non-crystalline InGaZnO4 formed by cooling at 270 kelvin per picosecond, In atom (bonded to 5 O; to 6 O without the defect; 3.68 Å from the defect) at interstitial H (charge +1; as a hydroxyl; nearest metals Ga at 2.5 Å, In at 2.7 Å, Zn at 3.0 Å, In at 3.2 Å and Ga at 3.6 Å) by r²SCAN (remark: not checked against measurements; a learned potential made the glass; without the cell's charged background, about 0.2 eV higher per unit of positive charge; with the core hole its sign may differ) → initial-state ΔBE(In 1s) vs. the In mean in the defect-free film 0.19 eV, initial-state contribution to the In 1s binding energy shift, referenced to the same atom with no defect present 0.23 eV